Simulation summary

Task: estimate the DFT-LDA result for Mo<sub>2</sub>NbSi<sub>4</sub>V<sub>3</sub> [Amm2, orthorhombic] (remark: doubtful: it includes the strain energy of another functional's geometry).
Answer: heat of formation -0.47 eV atom⁻¹

Q: What does MACE-MPA-0 (machine-learned potential) give for Ga3P2Sb [Cm]?
A: The heat of formation is -0.29 eV atom⁻¹.

Task: estimate the PET-OMAD-S (machine-learned potential) result for V4Pt5Au [P4/mmm].
Answer: heat of formation -0.50 eV atom⁻¹

Task: estimate the PET-OMat-S (machine-learned potential) result for Br<sub>2</sub>ClCs<sub>2</sub>IPt [Pm, monoclinic].
Answer: heat of formation -1.32 eV atom⁻¹